SnBaS2 (P21/c, No. 14), Ba-site Sr, substitution level 1/8 by optB88-vdW -> calculated widest gap in the density of states around EF 1.634 eV, calculated highest occupied to lowest unoccupied eigenvalue gap 1.634 eV [experiment: undoped SnBaS2 (monoclinic, P21/c): band gap 2.4 eV]
aluminium arsenide by B3PW91 -> calculated band gap 2.80 eV [experiment: band gap 2.15 eV (300 K)]
GaAl3O6 (R3), Pb substituting for Al (site 2 of 3), 1 in 12 by PET-OMat-S (machine-learned potential) -> substitution energy 8.03 eV
ZrTi2SSe5 (P3m1, No. 156), neutral missing S atom, cell size N_atoms = 36 by PBE+D3(BJ) -> DOS near EF (about ±0.4 eV) 0.367 states/eV per atom
Ta2K3CsCl12 (P-4m2, No. 115) by GGA-PBE -> density 3.220 g/cm³, nearest-neighbor distance averaged over all atoms 2.678 Å, a-axis lattice constant 7.239 Å, unit-cell edge length c 10.21 Å, mean interatomic distance between cesium and its 12 nearest neighbouring atoms 3.666 Å, mean interatomic distance between potassium and its 12 nearest neighbouring atoms 3.604 Å
hafnium titanate (I-4m2, No. 119) by PBEsol+U -> electron effective mass 0.84 m_e
ZrHfSi2O8 (I-4m2, No. 119), Si-site Ga (site 2 of 2), 25% Ga substitution by WC -> calculated widest gap in the density of states around EF 4.964 eV, calculated highest occupied to lowest unoccupied eigenvalue gap 0.000 eV
Nb4AsP3 (Cc, No. 9), P-site S (site 2 of 3), substitution level 1/12 by GGA-PBE -> calculated highest occupied to lowest unoccupied eigenvalue gap 0.000 eV